DFT results

1. a-In-Zn-O (cation ratio In:Zn = 1:2), In atom (bonded to 6 O; 3.56 Å from the defect) at an O vacancy (charge +2; the missing O was bonded to 4 Zn; nearest metals Zn at 2.0 Å, Zn at 2.1 Å, Zn at 2.3 Å, Zn at 2.5 Å and Zn at 3.5 Å): HSE06 on r2SCAN geometries (remark: such values missed their lab check, which had only other elements; a learned potential made the glass; includes a lasting rearrangement of the glass) quadrupole coupling constant C_Q of ¹¹⁵In -234 MHz